At the RPBE//rev-vdW-DF2 level, an adlayer of Al(CH3) on W(110) (1.14 nm² cell) (remark: not checked against measurements; lies above a mixture of thinner and denser layers in rev-vdW-DF2) shows an adsorbate formation energy averaged over the layer, 3.5 nm⁻², with chemical potentials set by Al(s), CH$_4$(g) and H$_2$(g) of -0.59 eV.
At the r2SCAN+rVV10//rev-vdW-DF2 level, an adlayer of RuCp on Ru(10-11) (1.59 nm² cell) (remark: not checked against measurements) shows an adsorbate formation energy averaged over the layer, 4.4 nm⁻², with chemical potentials set by Ru(s), CH$_4$(g) and H$_2$(g) of 5.51 eV.
According to r2SCAN+rVV10//rev-vdW-DF2, an adlayer of C2H5 on Ir(111) (1.03 nm² cell) (remark: a forced packing, past saturation) has a ΔE$_f$ per adsorbate at 9.7 nm^-2 vs. CH$_4$(g) and H$_2$(g), mean of 1.98 eV.
At the RPBE//rev-vdW-DF2 level, an atomic Mo adlayer on Si-terminated hexagonal MoSi$_2$(10-11) (1.07 nm² cell) (remark: not checked against measurements; the surface itself rearranges; at best metastable in rev-vdW-DF2; lies above a mixture of thinner and denser layers in rev-vdW-DF2; may be far too high, as forms that rebuild the surface were set aside) shows an average formation energy per adsorbate at a coverage of 11.2 nm⁻², relative to bulk Mo of 0.69 eV and an average formation energy per adsorbate at a coverage of 13.1 nm⁻², relative to bulk Mo of 0.65 eV.
According to optB88-vdW//rev-vdW-DF2, the (110) facet of NiAl, Al/Ni-terminated, with adsorbed CH$_3$CH(CH$_2$)CH$_3$ (0.94 nm² cell) (remark: not checked against measurements; at best metastable in rev-vdW-DF2; a forced packing, past saturation) has a ΔE$_f$ per adsorbate at 8.5 nm^-2 vs. CH$_4$(g) and H$_2$(g), mean of 5.63 eV.
According to RPBE//rev-vdW-DF2, an adlayer of (CH3)3CN on Si-terminated NbSi2(10-12) (2.05 nm² cell) (remark: not checked against measurements) has a mean energy of formation per adspecies at a surface density of 3.9 nm⁻², relative to CH$_4$(g), NH$_3$(g) and H$_2$(g) of 4.30 eV.
At the RPBE//rev-vdW-DF2 level, an adlayer of TiCp on Si/Ti-terminated C54-TiSi2(131) (axes a < b < c) (1.11 nm² cell) (remark: not checked against measurements; at best metastable in rev-vdW-DF2) shows an adsorbate formation energy averaged over the layer, 5.4 nm⁻², with chemical potentials set by Ti(s), CH$_4$(g) and H$_2$(g) of 6.50 eV.
According to rev-vdW-DF2, SiCl adlayer on the Si-terminated WSi$_2$(112) surface (tetragonal phase) (1.24 nm² cell) (remark: not checked against measurements; the surface itself rearranges; at best metastable in rev-vdW-DF2) has a mean energy of formation per adspecies at a surface density of 9.6 nm⁻², relative to SiH$_4$(g), HCl(g) and H$_2$(g) of -1.11 eV.